We ran r2SCAN+rVV10 on Y$_{3}$NiTe [C2/m] and found that its d(log moment)/d(log volume) is 2.84 and its bulk modulus B is 59.6 GPa.
When LaNiAuSn$_{2}$ [P4/nmm] is calculated with DFT-r2SCAN, the Re(ε) at 633 nm is 0.17 and the imaginary part of the dielectric function at 633 nm is 16.
When Ca$_{2}$PuO$_{5}$ [C2/c] is calculated with r2SCAN+U, the V/N is 15 Å^3/atom.
When HfTaMn$_{4}$ [P$\bar{3}$m1] is calculated with DFT-r2SCAN, the V/N is 15 Å^3/atom.
We ran DFT-r2SCAN on Pb2O3 [R-3c] and found that its main component V$_{zz}$ of the EFG tensor at O is 10.3 ×10²¹ V/m², its (V$_{xx}$ − V$_{yy}$)/V$_{zz}$ at the O site is 0.31, its modulus of the oxygen nuclear quadrupole coupling e²Qq/h is 6.36 MHz and its highest NQR transition frequency for O is 1.87 MHz.
We ran r2SCAN+rVV10 on PbGaBrCl$_{2}$ [P2$_{1}$/m] and found that its average net Bader charge per Pb atom is 1.29 e, its average net Bader charge per Ga atom is 0.72 e, its average net Bader charge per Br atom is -0.63 e and its average net Bader charge per Cl atom is -0.69 e.
We ran r2SCAN+U on Ca$_{2}$WMoO$_{6}$ [C2/m] and found that its valence band effective density of states N$_{v}$ at 300 K is 1.8e+20 cm⁻³, its spacing between the uppermost valence band and the next one of like spin is 2.92 eV and its energy spacing ΔE between the α- and β-spin valence-band tops is 0.56 eV.
We ran DFT-r2SCAN on YbPb$_{3}$ [Pm$\bar{3}$m] and found that its minimum Yb–Pb interatomic distance is 3.44 Å.
We ran DFT-r2SCAN on Zr5Co4Ru [P4/mmm] and found that its unscreened Drude plasma frequency ħω_p is 4.22 eV, its lowest principal unscreened plasma frequency is 3.51 eV, its energy of the lowest-lying plasmon is 14.19 eV, its absorptance averaged over the solar spectrum in the opaque limit is 48 %, its visible light transmission (VLT) through a 10 nm film is 24 % and its spectral width of the hyperbolic regime is 0.00 eV.
We ran DFT-r2SCAN on Sr$_{2}$Co$_{4}$GaSi$_{3}$ [P4mm] and found that its 450 nm reflectance is 43 %, its 550 nm reflectance is 40 %, its 633 nm reflectance is 40 % and its 650 nm reflectance is 42 %.
We ran DFT-r2SCAN on Nb$_{3}$Zn$_{2}$N [P4$_{1}$32] and found that its average net Bader charge per Nb atom is 0.93 e, its average net Bader charge per Zn atom is -0.51 e and its average net Bader charge per N atom is -1.76 e.
When KHg2MnCl8 [P-1] is calculated with r2SCAN+U+rVV10, the magnetic moment per atom is 0.0 μB/atom.